[rVV10] GeRhTe₃ (space group R-3, No. 148) (remark: doubtful: it relaxed to a cell whose proportions differ from the given one's by over 8%): bulk modulus B = 38 GPa
[DFT-PBEsol] Zr6NO2 (space group Pnnm): bulk modulus B = 171 GPa